r2SCAN gives ScAs (20-21) (space group P6_3/mmc) a surface energy σ of 1.22 J m-2.